DFT results

compound & space group & system & observed & functional & lattice constant a [Å] & volumetric mass density [g/cm³] & mean NN distance [Å] & shortest center-to-vertex distance in the Sb coordination polyhedron [Å] & d$_{max}$ from Sb to its first coordination shell [Å] & ε$_{zz}$ (z normal to the (111) plane) [%] \\
\hline
zinc-blende InSb & F-43m & +4.5% biaxial strain in the (111) plane & unstrained InSb (F-43m): a = 6.478 Å (300 K); unstrained InSb (zincblende, F-43m): density = 5.8 g/cm³ (300 K) & r²SCAN & 6.703 & 5.233 & 2.847 & 2.847 & 2.922 & -2.402 \\